Calculated properties

Compound; Symmetry; Method; Resistivity times mean free path along worst axis [×10⁻¹⁶ Ω m²]
Zr2Cu2Al3; Cmcm; r2SCAN; 31.4
Sc3Sn2; P4/mbm; r2SCAN; 35.0